compound & case & functional & remark & E_ads before reaction (negative = bound) [eV] & energy change from the separated reactants to the product [eV] \\
\hline
Cl-terminated Si(111) with one Cl per top-layer Si atom & etch step H(g) → H (on its neighbour Si), with none of the surface's bonds parted (the first reaction of H• near the Si-Si back bond of (*Si)3SiCl), 1.15 nm² cell & HSE06-D3(BJ)//r²SCAN+rVV10 & not checked against measurements & -0.01 & -0.27 \\